Calculated properties

Within PBE0-D3(BJ)//ωB97X-D3(BJ), the gas-phase dissociative electron attachment e⁻ + Si(NEtMe)(OMe)3 → Si(NEtMe)(OMe)2 + OCH3⁻ (remark: not checked against measurements) is found to have a 0 K thermochemical limit for the reaction of 3.58 eV.